DFT results

compound & symmetry & case & theory & remark & result \\
\hline
orthorhombic InGaBAs3 & Imm2 & phosphorus substitutional on arsenic (P(As)) (next to 2 B), 1/15 substitution & GW (G0W0 from r²SCAN) & - & calculated widest gap in the density of states around E_F 0.538 eV; calculated ε(lowest unoccupied) − ε(highest occupied) 0.538 eV \\
cubic sodium barium ruthenium oxide (NaBa2RuO6) & Fm-3m & (110) slab, slab thickness = 11.6 Å & PBEsol+DMFT & - & largest long-lived d-shell local moment in the paramagnetic state 0.879 μ_B; largest unscreened (instantaneous) d-shell local moment 1.829 μ_B; quasi-particle mass in units of the bare band mass 1.476 \\
trigonal tantalum platinum selenide (TaPt3Se8) & P-3m1 & neutral selenium-site vacancy (V(Se)) (site 2 of 4), pure-element reservoirs, 36-atom supercell & DFT-LDA & doubtful: it includes the strain energy of another functional's geometry & formation enthalpy 2.31 eV \\
Mn2ZnC & P63/mmc & (10-10) surface, 4.9 Å film & HSE06 hybrid DFT & doubtful & spin polarisation near the Fermi level -2.94 % \\
rhombohedral lead tin selenide (Pb3Sn2Se5) & R-3m & - & HSE12 & - & calculated energy band gap 0.44 eV \\
monoclinic Zn5CdS5Se & P2 & - & r²SCAN+D3(BJ)-ATM & - & volume per atom 20.7 A^3/atom \\
InBiTe & Pnma & P substituting for Te, 1 in 8 & r2SCAN meta-GGA & - & calculated widest gap in the density of states around E_F 0.750 eV; calculated ε(lowest unoccupied) − ε(highest occupied) 0.000 eV \\
monoclinic CuBSe2 & C2/m & bismuth substitutional on selenium (Bi(Se)) (4-fold site), 1/16 substitution & r2SCAN meta-GGA & - & lattice parameter along the a axis 10.24 angstrom; lattice constant b 7.292 angstrom; cell parameter along the c axis 4.031 angstrom; avg. dopant–NN distance (2 neighbors) 2.453 angstrom; volumetric strain based on volume per atom 0.725 % \\
cubic intermetallic Ti6Ni7Al16 & Fm-3m & neutral nickel-site vacancy (V(Ni)) (site 1 of 2), 29 atoms/cell & HSE06 hybrid DFT & - & N(E) within ~0.4 eV of E_F 0.336 states/eV per atom \\
tetragonal ordered In0.25Ga0.75P & P-4m2 & neutral gallium on the indium site (Ga(In)), pure-element reservoirs, 32-atom supercell & DFT (PBEsol) & - & formation enthalpy -0.46 eV \\
tetragonal ScGe2TaO8 & I-4m2 & sulfur substitutional on oxygen (S(O)) (site 1 of 2), 1/32 substitution & HSE06 hybrid DFT & - & energy of substitution 4.35 eV \\
trigonal Pt5S5Se4Te & P3m1 & neutral sulfur on the platinum site (S(Pt)) (site 1 of 5), 45 atoms/cell & TM & - & N(E) within ~0.4 eV of E_F 0.234 states/eV per atom \\
monoclinic tin germanide (SnGe2) & C2/m & (100) slab, 9.0 Å slab, dangling bonds saturated with H & HSE06 hybrid DFT & doubtful: this k-mesh is coarse for a metal & ionization potential (IP) 5.10 eV \\
T′-La2CuO4 & I4/mmm & Cd substituting for La, 1 in 10 & DFT (PBEsol) & - & N(E) within ~0.4 eV of E_F 0.555 states/eV per atom \\
cubic calcium zinc cadmium silicide (Ca8ZnCd3Si4) & Pm-3m & - & r2SCAN meta-GGA & - & ΔE_f -0.39 eV atom⁻¹ \\
Heusler FeCo2Ge & Fm-3m & - & DFT-LDA & - & N(E) within ~0.4 eV of E_F 1.282 states/eV per atom; spin polarisation near the Fermi level -66.00 %; max. atomic spin moment m_s 2.589 μ_B \\